DFT results

With r2SCAN, we obtain for Ba2Rh2Ir2B (barium rhodium iridium boride) (Imm2) a volume of 20.2 Å³/atom.
With r²SCAN linear response, we obtain for VPSe3 (R-3) a width of the magnon spectrum calculated by linear response of 124 meV, a θCW (linear response) of -585 K, a magnon velocity from linear response of 47.6 km/s and a linear-response MFA antiferromagnetic transition temperature T_N of 635 K.
With HSE06, we obtain for LiLaTe2 (P3m1) a calculated lowest direct bandgap of 2.78 eV.
With r²SCAN+U+rVV10, we obtain for CsW2Cl7 (P42/mmc) a maximum altermagnetic spin splitting of 0.38 eV, an avg. altermagnetic splitting ΔE_avg of 0.042 eV and an E(lowest non-altermagnetic order) − E(lowest altermagnetic order) of 14.3 meV per magnetic atom.
Calculations on YCo9Si4 (yttrium cobalt silicide) (I4/mcm) with r2SCAN yield a volume of 12.1 Å³/atom.
Calculations on the Cs-Ga-Pb compound Cs3GaPb4 (Cmcm) with r2SCAN yield a density ρ of 5.45 g/cm³ and an E_coh of 2.32 eV atom⁻¹.
With r2SCAN, we obtain for Cs3YF6 (I4/mmm) a formation energy of -3.49 eV atom⁻¹.
Calculations on PtS2O7 (Pnc2) with r²SCAN+rVV10 yield a formation energy of -1.02 eV atom⁻¹.